Computed values

compound  system  method  remark  result
amorphous SiO$_2$ with 4.1×10¹⁴ OH/cm²  reaction O-[C4H12NSi]* + Hf(NO3)4 → O-Hf(NO3)3* + [C4H12NSi]NO3 at a full inhibitor layer of bis(dimethylamino)dimethylsilane (bound by SiMe2(NMe2)2 + H* → SiC4H12N* + C2H7N; 2.1 per nm²), less one molecule per cell,, 1.45 nm² cell, gas at 10 Pa  transition-state theory on r²SCAN+rVV10  not checked against measurements; one patch of a glass that a learned potential made; the reference layer relaxed to a lower form; the slab has a lower form; with estimated vibrations  log10 of the net rate per site in s⁻¹ at 150 °C, for this reaction in the absence of competing ones -16.1; log10 of the net rate per site in s⁻¹ at 250 °C, for this reaction in the absence of competing ones -13.5; log10 of the net rate per site in s⁻¹ at 350 °C, for this reaction in the absence of competing ones -11.8
low-density a-InGaZnO$_4$ model with ρ = 5.53 g·cm⁻³  Zn atom (bonded to 4 O; 3.42 Å from the defect) at an O vacancy holding one H (charge -1; as H on metal; the missing O was bonded to 1 Ga and 2 Zn; nearest metals Ga at 1.6 Å, Zn at 2.4 Å, Zn at 2.8 Å, Zn at 3.3 Å and Ga at 3.3 Å)  HSE06 on r²SCAN geometries  such values missed their lab check; a learned potential made the glass; metals trap two of the electrons, and in HSE06 such forms are almost never as stable as charge +1  ⁶⁷Zn NQCC (C_Q) 29.5 MHz